Computed values

[DFT (r2SCAN)] Ar at the Σ17 (530)[001] STGB in bcc Mo, solute coverage of one atom per 0.87 nm² (remark: this method missed its lab check): E_seg,min (from a bulk Mo substitutional site, negative if bound) = -2.09 eV